First-principles data

| formula | space group | method | electron effective mass m* [mₑ] |
|---|---|---|---|
| monoclinic NaCrSi2O6 | C2/c, #15 | r2SCAN+U | 3.20 |
| orthorhombic BaSnS2 | Pmc21, #26 | r2SCAN+rVV10 | 0.34 |